First-principles data

* ordered Sr2SnTe0.5Se2.5 [C2/m], in the unit cell of Ca4Sn2TeSe5: GGA-PBEsol (remark: without LO-TO splitting) ω_max(Γ) 197 1/cm